Computed values

bare Si(100) in the p(2×2) buckled-dimer reconstruction, surface Si atom (bonded to 4 Si, and to Al of the adsorbate; 1.7 Å below the adsorbate-free surface's top heavy atom) beside intact adsorbed AlHMe2, coverage 0.85 × 10¹⁴ cm⁻² by r²SCAN+rVV10 (remark: at best metastable, as a reacted form is lower) → minimum Si–Si bond length 2.36 angstrom, length of the longest silicon–silicon bond 2.47 angstrom, d(Si–Al_ads) 2.42 angstrom